Simulation summary

1. C8H16N6S2 (space group C2/c): r2SCAN+rVV10 mh* (18° from a) 2.1 m_0, hole effective mass along b 4.2 m_0, hole effective mass at 18° from the normal to the ab plane 5.1 m_0
2. C14H18N4Se2 (space group P-1): r2SCAN+rVV10 hole effective mass along a direction 27° from [11−1] 3.2 m_0, mh* (25° from b*) 7.6 m_0